First-principles data

crystal; symmetry; case; functional; remark; defect formation energy E^f for a mid-gap Fermi level [eV]
MoW2Se2S4; #187; F substituting for S (F_S), Wyckoff position 2h (1/3, 2/3, 0.41), at the chemical potential limit that most favours the defect; r²SCAN+rVV10 with HSE06 band edges; -; 1.83
olivine-type Mg2GeSe4; -; N substituting for Se (N_Se), 4c position, (x, y, z) = (0.07, 0.25, 0.75), growth chemical potentials minimizing the defect's E_form; r²SCAN with HSE06 band edges; further charges may be stable; 2.34
Al4BaO7; #62; Mg substituting for Al (Mg_Al), 8d site (0.16, 0.0, 0.8), growth conditions most favorable to the defect; r²SCAN with HSE06 band edges; further charges may be stable; 0.72
Lu5GaS9; P-1; interstitial Lu, in the growth that favours it most; r²SCAN with HSE06 band edges; further charges may be stable; 0.59